(110) twin boundary in MnP-type NiSi with interstitial nitrogen, GB solute coverage = 1.47 atoms nm⁻²; DFT-r2SCAN (remark: not checked against measurements); segregation energy from the same sort of site in bulk NiSi (negative if bound) at the most stable site -0.49 eV